{"compound": "amorphous InGaZnO4 of low density (4.75 g/cm³)", "system": "Ga atom (bonded to 4 O; 3.71 Å from the defect) at interstitial H (charge -1; as H on metal; nearest metals In at 1.7 Å, Zn at 3.2 Å, Ga at 3.4 Å, Ga at 3.7 Å and Zn at 3.8 Å)", "method": "r2SCAN", "remark": "such values missed their lab check; a learned potential made the glass; usually not the lowest form at this charge", "⁷¹Ga quadrupolar coupling constant C_Q [MHz]": 23.5, "electric field gradient asymmetry parameter": 0.31}